{"formula": "In2PSb", "sg": "Cm, No. 8", "case": "(010) slab, 8.8 Å thin film", "xc": "HISS+SOC", "theoretical E_g [eV]": 1.73}
{"formula": "Pt2PdSe6", "sg": "P-31m", "xc": "r2SCAN+D3(BJ)", "electronic DOS in a window of about ±0.2 eV centered on the Fermi energy [states/eV per atom]": 0.236}
{"formula": "AlIn5N5As", "sg": "P1, No. 1", "case": "Cd substituting for In (CdIn) (site 3 of 5), 1/10 substitution", "xc": "DFT-LDA", "remark": "doubtful: it includes the strain energy of another functional's geometry", "substitution energy E_sub [eV]": 0.65}
{"formula": "ScZnVO4", "sg": "Imma", "case": "neutral Sc-on-Zn antisite, 28-atom cell", "xc": "v2-sregTM", "electronic DOS in a window of about ±0.4 eV centered on the Fermi energy [states/eV per atom]": 0.212, "near-E_F spin polarization [%]": 99.23, "net spin magnetisation per cell [Bohr magnetons]": 8.99, "max. atomic spin moment m_s [Bohr magnetons]": 1.964}
{"formula": "HgHI", "sg": "P1, No. 1", "case": "isolated sheet, 1L nanosheet", "xc": "DFT-LDA", "theoretical E_g [eV]": 1.98}
{"formula": "In2ZnS4", "sg": "R3m, No. 160", "case": "isolated sheet, 1L nanosheet", "xc": "rVV10", "remark": "doubtful", "WF [eV]": 4.55}
{"formula": "LiBa4Ta3O12", "sg": "Im-3m", "case": "neutral Ta vacancy, 40-atom cell", "xc": "r2SCAN+D3(BJ)-ATM", "theoretical largest eigenvalue gap in the neighborhood of the Fermi level [eV]": 1.692, "theoretical energy gap between occupied and unoccupied states [eV]": 0.000}
{"formula": "PdTi2Hf4Sb", "sg": "Pm, No. 6", "xc": "DFT (PBEsol)", "enthalpy of formation [eV atom⁻¹]": -0.33}